the Rh(EtCp)(CO)2/CH3OH thermal ALD process for Rh on Rh(111) (doses: 10 Pa for 2 s then 100 Pa for 10 s, with 5 s purges) was studied in a mean-field microkinetic model on rev-vdW-DF2 (worse than guessing on published processes) (remark: this model missed its lab check; the model has no sink for the precursor's carbon, so any that stays limits growth; no growth of Rh, with solid C favoured; that may be false, as this functional puts deposition too far uphill), where its net Rh growth per cycle (200 °C) equals 0.0052 atoms/nm² and its net Rh growth per cycle (300 °C) equals 0.017 atoms/nm².